Computed values

Q: What does r²SCAN give for C3 Si20 (#223)?
A: The density ρ is 2.26 g/cm³, the decomposition energy (negative if stable) is 315 meV/atom and the cohesion energy is 4.82 eV/atom.

Q: What does r²SCAN give for strontium indium sulfide (Sr$_4$In$_2$S$_5$) (#166)?
A: The density ρ is 4.08 g/cm³, the decomposition energy (negative if stable) is 34 meV/atom and the cohesion energy is 4.31 eV/atom.

Q: What does r2SCAN+rVV10 give for Cu2 In2 S1 Te3 (#5)?
A: The density ρ is 5.86 g/cm³, the decomposition energy (negative if stable) is 20 meV/atom and the cohesion energy is 3.41 eV/atom.

Task: estimate the r2SCAN+rVV10 result for intermetallic Mg$_4$PdPtAg$_2$ (#123).
Answer: density ρ 7.73 g/cm³, decomposition energy (negative if stable) 6 meV/atom, cohesion energy 3.52 eV/atom and density of states at the Fermi level 0.32 per eV per atom

Q: What does r²SCAN give for ruthenium hafnium silicide (Ru$_2$HfSi) (#225)?
A: The density ρ is 11.69 g/cm³, the decomposition energy (negative if stable) is -82 meV/atom and the cohesion energy is 6.75 eV/atom.

Q: What does r2SCAN+U give for Ni2O3 (R-3)?
A: The density ρ is 6.04 g/cm³.
As measured, Ni2O3 (phase not stated) has a density of 4.83 g/cm³.

Task: estimate the r²SCAN result for LiMgAsS4 (I-4).
Answer: density ρ 2.33 g/cm³, decomposition energy (negative if stable) 48 meV/atom and cohesion energy 3.40 eV/atom

Q: What does r²SCAN give for palladium(IV) oxide (PdO$_2$) (#58)?
A: The density ρ is 7.33 g/cm³, the decomposition energy (negative if stable) is -19 meV/atom and the cohesion energy is 3.71 eV/atom.
Experimentally, PdO2 (rutile, P42/mnm) has a density of 7.44 g/cm³ (powder, pycnometric).

Q: What does r2SCAN+rVV10 give for ZnBe2S3 (Fdd2)?
A: The density ρ is 3.12 g/cm³, the decomposition energy (negative if stable) is 17 meV/atom and the cohesion energy is 4.24 eV/atom.

Task: estimate the r²SCAN result for sodium lithium zinc oxide (Na$_3$Li$_3$ZnO$_4$) (#186).
Answer: density ρ 3.09 g/cm³, decomposition energy (negative if stable) 94 meV/atom and cohesion energy 3.50 eV/atom

Task: estimate the r²SCAN result for intermetallic MnBe$_2$ (#194).
Answer: density ρ 4.32 g/cm³, decomposition energy (negative if stable) -116 meV/atom, cohesion energy 3.85 eV/atom and density of states at the Fermi level 0.19 per eV per atom
In experiments on MnBe2 (P63/mmc), the density is 4.494 g/cm³ (X-ray density).

Task: estimate the r²SCAN result for potassium neodymium fluoride (KNdF$_4$) (#174).
Answer: density ρ 4.89 g/cm³ and decomposition energy (negative if stable) 11 meV/atom

Q: What does r²SCAN give for B24 C4 Mg1 Zn1 (#44)?
A: The density ρ is 3.04 g/cm³, the decomposition energy (negative if stable) is 36 meV/atom and the cohesion energy is 6.18 eV/atom.

Task: estimate the r2SCAN+U result for bismuth pyrotitanate (Bi$_2$Ti$_2$O$_7$) (#4).
Answer: density ρ 7.36 g/cm³ and decomposition energy (negative if stable) 19 meV/atom

Q: What does r²SCAN give for potassium aluminum oxide (K$_6$AlO$_3$) (#2)?
A: The density ρ is 1.42 g/cm³, the decomposition energy (negative if stable) is 40 meV/atom, the cohesion energy is 3.20 eV/atom and the density of states at the Fermi level is 0.29 per eV per atom.

Task: estimate the r²SCAN result for lanthanum zinc gallium nitride (La$_2$ZnGaN$_2$) (#99).
Answer: density ρ 6.78 g/cm³, decomposition energy (negative if stable) 90 meV/atom, cohesion energy 4.65 eV/atom and density of states at the Fermi level 0.24 per eV per atom

Task: estimate the r²SCAN result for CaZnAlSbO6 (P42/n).
Answer: density ρ 5.59 g/cm³, decomposition energy (negative if stable) 68 meV/atom and cohesion energy 5.06 eV/atom

Task: estimate the r²SCAN result for calcium lanthanum tantalum oxide (Ca$_2$LaTaO$_6$) (#2).
Answer: density ρ 6.03 g/cm³, decomposition energy (negative if stable) 7 meV/atom and cohesion energy 6.76 eV/atom

Task: estimate the r2SCAN+rVV10 result for potassium yttrium cadmium telluride (KYCd$_2$Te$_4$) (#164).
Answer: density ρ 5.12 g/cm³, decomposition energy (negative if stable) 35 meV/atom and cohesion energy 3.30 eV/atom

Task: estimate the r²SCAN result for manganese cobalt arsenide (MnCoAs) (#216).
Answer: density ρ 7.38 g/cm³, decomposition energy (negative if stable) 83 meV/atom, cohesion energy 3.86 eV/atom and density of states at the Fermi level 0.58 per eV per atom

Q: What does BEEF-vdW give for BaIr4Si4 (I4/m)?
A: The density ρ is 10.42 g/cm³, the decomposition energy (negative if stable) is 40 meV/atom and the density of states at the Fermi level is 0.38 per eV per atom.

Task: estimate the r²SCAN result for lanthanum nickel titanium oxide (La$_2$NiTiO$_6$) (#2).
Answer: density ρ 6.57 g/cm³, decomposition energy (negative if stable) 14 meV/atom and cohesion energy 6.62 eV/atom

Task: estimate the r²SCAN result for Ba3Lu2Mg2Zn3O11 (F-43m).
Answer: density ρ 6.46 g/cm³, decomposition energy (negative if stable) 37 meV/atom and cohesion energy 5.31 eV/atom

Q: What does GGA-PBEsol give for magnesium titanium nitride (MgTi$_4$N$_4$) (#139)?
A: The density ρ is 4.79 g/cm³, the decomposition energy (negative if stable) is 80 meV/atom and the density of states at the Fermi level is 0.40 per eV per atom.